First-principles data

A Zn atom (bonded to 5 O at 1.94 to 2.24 Å) in amorphous InGaZnO4 generated with a cooling rate of 270 K/ps (quenched, defect-free, sample ID 3) was studied in HSE06 on r2SCAN geometries (remark: such values missed their lab check; a learned potential made the glass), where its ⁶⁷Zn quadrupole coupling constant (C_Q) equals 24.0 MHz.